First-principles data

* NiAuAgIn2 in P3m1, -3% uniaxial strain along [11-20], other dimensions held: PET-OMat-S (machine-learned potential) strain energy 6.274 meV/atom, uniaxial tensile stress (negative in compression) -3.612 GPa